Simulation summary

[r2SCAN+D3(BJ)] MoS2Te2W (#11), iodine substitutional on sulfur (next to 3 W), 1 out of 8: lattice constant a = 6.109 Å, lattice constant b = 3.330 Å, lattice constant c = 14.09 Å, mean distance from the doped site to its 3 nearest neighbours = 2.838 Å, change in volume per atom = 1.728 %
[DFT-LDA] Al4PSb3 (#74) (remark: doubtful: it includes the strain energy of another functional's geometry): energy of mixing from AlP and AlSb in the P42/mnm structure = 36.48 meV/atom
[BLYP] Al2CoNi2, (001)-oriented slab, thickness: approx. 7 Å, indexing: ordered cell, substitution: Cu for outermost Ni: calculated band gap = 0.00 eV
[DFT (PBEsol)] Ni7Pd3 (#12), neutral palladium monovacancy (next to 10 Ni and 2 Pd), cell size N_atoms = 30 (remark: doubtful: the k-mesh, or the interpolation on it, may be too coarse): net spin moment of the cell = 17.05 μB